With r2SCAN on r2SCAN+rVV10 geometries, we obtain for a C atom (in C12H30N4W; bonded to N and 3 C; one of 2 alike) of reacted W(NtBu)2(NMe2)2 (split into C10H24N3W (on N and Ta) and C2H6N (on Ta)) on TaN(100) (cubic, clean, distorted) (areal coverage of 0.65 per square nanometer) (remark: the thin slab distorts; the surface is metastable, as it has a lower form; other products may be lower) a ground-state Bader charge of C of 0.42 e and an initial-state C 1s CLS range over like atoms (max − min) of 0.06 eV.

With r2SCAN on r2SCAN+rVV10 geometries, we obtain for a C atom (in a molecule with no bond to the surface; bonded to O and 2 C; one of 2 alike) of intact adsorbed 2,2,6,6-tetramethyl-3,5-heptanedione (enol) on α-cristobalite SiO₂(101) surface with 2.4 OSi(CH3)3 and 2.4 OH groups per nm² (areal coverage of 0.61 per square nanometer) (remark: one of several forms of this termination) a ground-state Bader charge of C of 0.64 e, a Bader charge of C with the core hole (hole charge included) of -0.48 e and a number of electrons gained by the adsorbate on core-hole formation from Bader analysis, which overestimates the charge transfer of 0.07.

With r2SCAN on r2SCAN+rVV10 geometries, we obtain for a C atom (in CH3; bonded to 3 H, and to Al of the surface) of the adsorbed product of the step AlMe3 → AlMe2* + Me* on uncovered (111) face of aluminum (areal coverage of 0.91 per square nanometer) (remark: the product may have lower forms) a ground-state Bader charge of C of -0.67 e, a Bader charge of C with the core hole (hole charge included) of -1.37 e and a number of electrons gained by the adsorbate on core-hole formation from Bader analysis, which overestimates the charge transfer of 0.49.

Calculations on a C atom (in C2H6N; bonded to 3 H and N; one of 2 alike) of the adsorbed product of the step SiMe3(NMe2) → SiMe3* + NMe2* on bare Rh(111) (coverage 1.01 per nm²) with r2SCAN on r2SCAN+rVV10 geometries (remark: the product may have lower forms) yield a ground-state Bader charge of C of 0.35 e, a Bader charge of C with the core hole (hole charge included) of -0.74 e and a number of electrons gained by the adsorbate on core-hole formation from Bader analysis, which overestimates the charge transfer of 0.60.